Computed values

When the recoil ejection of F from the surface of initially bare cubic TaN(100), then modified (N replaced by 3 F: 2.6 per nm²) (kick along the outward normal to the F atom, which has 1 F-Ta bond to the surface and is outermost, 0.77 nm² cell at 0 K) is calculated with r2SCAN+rVV10 on r2SCAN geometries (remark: not checked against measurements; r2SCAN probably overstates the slab's magnetism), the energy to remove a neutral F atom to infinity without relaxation is 6.15 eV.
We ran r2SCAN on the recoil ejection of Br from the surface of Br-modified hydroxylated m-HfO2(-111) (2.3 terminal + 2.3 bridging OH/nm², 3.1 OH/nm² replaced by Br) (Br bonded to 2 Hf atoms of the slab and 0.29 Å lower than the highest atom, initial velocity along the outward normal, 1.31 nm² supercell, T = 0 K) (remark: not checked against measurements) and found that its energy to remove a neutral Br atom to infinity without relaxation is 5.12 eV.
When the recoil ejection of SiF from the surface of Si(100)-(2×1), with one OH and one H on each dimer, and every OH on the same side of the row, then modified (OH replaced by F: 0.8 per nm²) (kick along the outward normal to the group SiF as a whole, which has 3 Si-Si bonds to the surface and whose Si lies 2.11 Å below the highest atom, 1.18 nm² cell at 0 K) is calculated with RPBE on r2SCAN geometries (remark: the same calculation in r2SCAN missed its lab check on differences between elements' cohesive energies), the rigid separation energy of neutral SiF from the surface (no atoms relaxed) is 5.67 eV.
We ran RPBE on r2SCAN geometries on the recoil ejection of AlCl2 from the surface of Cl/Al(111) at a coverage of 10.9 atoms/nm² (surface-normal impulse toward the vacuum on all of AlCl2, linked to the slab by 2 Al–Cl bonds, its Al located 1.96 Å below the uppermost atom, 0.83 nm² cell at 0 K) (remark: the same calculation in r2SCAN missed its lab check on differences between elements' cohesive energies) and found that its rigid separation energy of neutral AlCl2 from the surface (no atoms relaxed) is 2.79 eV.
When the recoil ejection of SiCl from the surface of β-Si3N4 (0001) with surface densities of 6.0 Cl and 6.0 NH per square nanometre (surface-normal impulse toward the vacuum on all of SiCl, linked to the slab by 3 Si–N bonds, its Si located 1.80 Å below the uppermost atom, 1.50 nm² cell at 0 K) is calculated with RPBE on r2SCAN geometries (remark: not checked against measurements), the rigid separation energy of neutral SiCl from the surface (no atoms relaxed) is 11.23 eV.
We ran RPBE on r2SCAN geometries on the recoil ejection of TiCl2 from the surface of initially bare TiN(100), then modified (N replaced by 3 Cl: 2.8 per nm²) (kick along the outward normal to the group TiCl2 as a whole with ligands that it shared with its neighbours, which has 3 Ti-N and 5 Cl-Ti bonds to the surface and whose Ti lies 2.69 Å below the highest atom, 0.71 nm² cell at 0 K) (remark: not checked against measurements) and found that its rigid separation energy of neutral TiCl2 from the surface (no atoms relaxed) is 7.40 eV.
We ran RPBE on r2SCAN geometries on the recoil ejection of GeH from the surface of Ge(100)-(2×1), with one H on each dimer atom (kick along the outward normal to the group GeH as a whole, which has 3 Ge-Ge bonds to the surface and whose Ge lies 1.45 Å below the highest atom, 1.28 nm² cell at 0 K) (remark: the same calculation in r2SCAN missed its lab check on differences between elements' cohesive energies) and found that its rigid separation energy of neutral GeH from the surface (no atoms relaxed) is 4.89 eV.
We ran RPBE on r2SCAN geometries on the recoil ejection of Cu from the surface of bare Cu(110) (kick 50° from the outward normal at a random open azimuth to the Cu atom, which has 7 Cu-Cu bonds to the surface and is outermost, 0.72 nm² cell at 0 K) (remark: the same calculation in r2SCAN missed its lab check on differences between elements' cohesive energies) and found that its energy to remove a neutral Cu atom to infinity without relaxation is 3.17 eV.
When the recoil ejection of SiHF from the surface of H-terminated Si0.5Ge0.5(100)-(2×1) (one H per dimer atom) after addition of 3.3 HF per nm² (surface-normal impulse toward the vacuum on all of SiHF, linked to the slab by 2 Si–Ge bonds, its Si located 3.13 Å below the uppermost atom, 1.22 nm² cell at 0 K) is calculated with RPBE on r2SCAN geometries (remark: not checked against measurements), the rigid separation energy of neutral SiHF from the surface (no atoms relaxed) is 3.25 eV.
When the recoil ejection of GaCl from the surface of Cl-modified GaAs(110) (5.9 Cl nm⁻² added to the bare surface) (outward-normal kick to the whole GaCl group, 2 Ga-As and 1 Ga-Cl bonds to the surface, Ga 1.95 Å below the highest atom, 1.35 nm² cell, 0 K) is calculated with r2SCAN+rVV10 on r2SCAN geometries (remark: not checked against measurements), the rigid separation energy of neutral GaCl from the surface (no atoms relaxed) is 3.48 eV.
We ran r2SCAN+rVV10 on r2SCAN geometries on the recoil ejection of Mo from the surface of N/Mo(100) at a coverage of 2.5 atoms/nm² (θ = 0° kick along the outward normal to Mo, anchored by 9 Mo-Mo and 2 Mo-N bonds, 0.47 Å below the highest atom, 0.79 nm² cell, 0 K) (remark: the same calculation in r2SCAN missed its lab check on differences between elements' cohesive energies; r2SCAN probably overstates the slab's magnetism) and found that its energy to remove a neutral Mo atom to infinity without relaxation is 7.23 eV.
When the recoil ejection of TiCl from the surface of chlorinated rutile TiO2(110), with 2.6 terminal Cl and 2.6 bridging Cl per nm² (surface-normal impulse toward the vacuum on all of TiCl, linked to the slab by 5 Ti–O bonds, its Ti located 2.21 Å below the uppermost atom, 1.15 nm² cell at 0 K) is calculated with HSE06 on r2SCAN geometries (remark: not checked against measurements), the rigid separation energy of neutral TiCl from the surface (no atoms relaxed) is 16.32 eV.